r2SCAN+rVV10 predicts that the reaction O-Zr(NMe2)3* + NH2 → O-Zr(NMe2)2(NMeCH2)* + NH3 (hydrogen abstraction by a radical; following O-H* + Zr(NMe2)4 → O-Zr(NMe2)3* + HNMe2; the grafted Zr is bonded to one O and one OH of the surface) on α-cristobalite SiO2(101) with 4.9 single silanols per nm² (1.63 nm² cell) (remark: the starting surface has a lower form) has a ZPE(TS) − ZPE(adsorbed state) of -0.02 eV, a change in the transition-state energy on including ZPE, versus separated reactants of 0.03 eV, a ZPE correction to the adsorption energy of the unreacted adsorbed state of 0.05 eV and a change in zero-point energy from the separated reactants to the separated products of 0.06 eV.